Crystal	Symmetry	Functional	Result
YAuAl	Pnma, no. 62	r2SCAN	density 8.35 g/cm³; energy above competing phases -60 meV/atom; cohesive energy 4.60 eV/atom; states at Fermi level 0.51 per eV per atom
K2HgMnF6	Fm-3m	r2SCAN	density 4.54 g/cm³; energy above competing phases 133 meV/atom; cohesive energy 3.64 eV/atom
Li2Sr2MnN4	C2/c	r2SCAN	density 4.26 g/cm³; energy above competing phases 32 meV/atom; cohesive energy 4.01 eV/atom; states at Fermi level 0.22 per eV per atom
MnTcF6	Fm-3m, no. 225	r2SCAN+U	density 3.38 g/cm³